Simulation summary

MgTe₃O₈ in P4₂/m was studied in r²SCAN+rVV10, where its crystallographic density Dx equals 6.10 g/cm³, its energy above the convex hull of competing phases equals 97 meV atom⁻¹ and its cohesive energy per atom equals 4.05 eV per atom. Measurements on CaMoO4 (I41/a) find a density of 4.246 g/cm³ (powellite, single crystal). scheelite-type CaMoO4 in I41/a was studied in r2SCAN, where its crystallographic density Dx equals 4.27 g/cm³, its energy above the convex hull of competing phases equals -186 meV atom⁻¹ and its cohesive energy per atom equals 5.93 eV per atom. Within r2SCAN, gallium tin telluride (Ga₂SnTe) in I-42d is found to have a crystallographic density Dx of 5.35 g/cm³, an energy above the convex hull of competing phases of 36 meV atom⁻¹ and a cohesive energy per atom of 2.99 eV per atom. Ba2YCu2CoO7 in Pmmm was studied in r2SCAN, where its crystallographic density Dx equals 6.33 g/cm³, its energy above the convex hull of competing phases equals 32 meV atom⁻¹, its cohesive energy per atom equals 5.27 eV per atom and its N(EF) equals 0.17 per eV per atom. gallium aluminum nitride (GaAl₂N₃) in Cmc2₁ was studied in r²SCAN+rVV10, where its crystallographic density Dx equals 4.29 g/cm³, its energy above the convex hull of competing phases equals 2 meV atom⁻¹ and its cohesive energy per atom equals 5.51 eV per atom. Within r²SCAN+rVV10, P₂Te₂O₉ in Cc is found to have a crystallographic density Dx of 4.57 g/cm³, an energy above the convex hull of competing phases of -25 meV atom⁻¹ and a cohesive energy per atom of 4.71 eV per atom. Within r²SCAN+rVV10, titanium tin oxide (TiSn₂O₄) in Pbam (ISPIN = 1) is found to have a crystallographic density Dx of 5.49 g/cm³ and a cohesive energy per atom of 5.58 eV per atom. spinel Sc₂CdSe₄ was studied in r²SCAN+rVV10, where its crystallographic density Dx equals 4.86 g/cm³, its energy above the convex hull of competing phases equals -3 meV atom⁻¹ and its cohesive energy per atom equals 4.56 eV per atom. Sc₆GeSe₅ in C2/m was studied in r2SCAN, where its crystallographic density Dx equals 4.96 g/cm³, its energy above the convex hull of competing phases equals 0 meV atom⁻¹, its cohesive energy per atom equals 5.11 eV per atom and its N(EF) equals 0.51 per eV per atom. Within r2SCAN, yttrium indium telluride (YInTe₃) in Ama2 is found to have a crystallographic density Dx of 4.88 g/cm³, an energy above the convex hull of competing phases of 27 meV atom⁻¹ and a cohesive energy per atom of 3.72 eV per atom. Within r2SCAN, V5Mn4Ru in P4/mmm (no spin) is found to have a crystallographic density Dx of 7.98 g/cm³, a cohesive energy per atom of 4.44 eV per atom and a N(EF) of 0.449 per eV per atom. Experimentally, Li2EuGeS4 (I-42m) has a density of 3.694 g/cm³ (tetragonal, 173 K, calculated from X-ray cell). Li2EuGeS4 in I-42m was studied in r2SCAN, where its crystallographic density Dx equals 3.70 g/cm³, its energy above the convex hull of competing phases equals -22 meV atom⁻¹ and its cohesive energy per atom equals 4.04 eV per atom.